* Sn3InO [#221]: MGGAC density of states within about 0.4 eV of the Fermi level 0.378 states/eV per atom
* Zn2GaNO2 [Cmc21]: vdW-DF-cx volume 11.9 Å³/atom